Calculated properties

β-Si3N4(0001) with surface densities of 6.0 nm⁻² for NH2 and 6.0 nm⁻² for NH, band of the O-C stretch of CH3 bonded to O (3 modes per cell) at the reacting site after the step N-H* + Hf(OMe)4 → N-Hf(OMe)3* + MeOH, simulation cell of 1.5 nm² by r2SCAN+rVV10 (remark: not checked against measurements; the product may have lower forms) => integrated IR absorption intensity per cell, polarised along the surface normal 180 km/mol